Within ωB97M-V//r²SCAN+rVV10, the reaction Ga* + F* + Hhfac(g) → Ga(hfac)* + HF(g) at a top Ga atom (originally bonded to 5 F) on 5-fold site on the GaF3(01-12) surface (2.01 nm^2 surface supercell) (remark: not checked against measurements) is found to have a reaction energy ΔE for taking up the ligand of -1.02 eV.